Simulation summary

Compound & Space group & Theory & Result \\
\hline
Cu2 In1 La1 Si1 & P4/nmm, #129 & r2SCAN & absolute value of the nuclear quadrupole coupling constant of indium 163 MHz; highest-frequency In NQR line 27.2 MHz; V$_{zz}$ at the Si nucleus 0.48 ×10²¹ V/m²; silicon electric field gradient (EFG) asymmetry parameter 0.00 \\
Al4 Ir1 Si2 Sr1 & P4/mmm, #123 & r2SCAN & mean net atomic charge of Sr from Bader analysis 1.34 e; mean net atomic charge of Ir from Bader analysis -4.88 e; mean net atomic charge of Al from Bader analysis 1.87 e; mean net atomic charge of Si from Bader analysis -1.96 e \\
Ge2 Tc4 Th1 & Cmmm, #65 & r2SCAN & mean Th Bader volume 22.2 Å^3; mean Tc Bader volume 15.9 Å^3; mean Ge Bader volume 18.1 Å^3 \\
Al5 Mo1 & P6$_3$22, #182 & r2SCAN & imaginary part of the dielectric constant due to interband transitions at 3 eV 30; imaginary part of the dielectric constant due to interband transitions at 5 eV 15 \\